- MgV2O5(SO4) in P4/nmm: r²SCAN net magnetic moment 0.00 μB/atom